Task: estimate the HSE06 on r2SCAN+rVV10 geometries result for a vacuum-separated ZrO2 (010) slab containing 6 cation planes and constructed from the non-centrosymmetric orthorhombic structure (space group Pca2_1) (c as the polar axis, uptake of 1 H2O per surface in a 27 Å² cell) (remark: this method missed its lab check; sensitive to the arrangement of H; the k-mesh can miss a band edge).
Answer: ionisation energy (from the bulk band edge, mean of both faces) 7.71 eV

Task: estimate the r2SCAN+rVV10 result for a vacuum-separated Hf0.5Zr0.5O2 (110) slab containing 8 cation planes and constructed from the non-centrosymmetric orthorhombic structure (space group Pca2_1) (clean 1×2 slab, polar axis along c, alternating Hf/Zr layers) (remark: not checked against measurements; the k-mesh can miss a band edge).
Answer: ionisation energy (mean of both faces) 5.84 eV, electron affinity (mean of both faces) 1.82 eV and calculated band gap (counting any surface states) 4.02 eV

Task: estimate the one-shot HSE06 on r2SCAN+rVV10 orbitals and geometries result for a free-standing (100) film of 6 cation layers cut from non-polar orthorhombic (Pbcn) HfO2 (indexed on a 4.9 × 5.7 × 5.2 Å cell, with 1 HF taken up on each face per 30 Å² cell) (remark: not checked against measurements; sensitive to the arrangement of H; the k-mesh can miss a band edge).
Answer: ionisation energy (mean of both faces) 8.97 eV, electron affinity (mean of both faces) 2.59 eV and calculated band gap (counting any surface states) 6.38 eV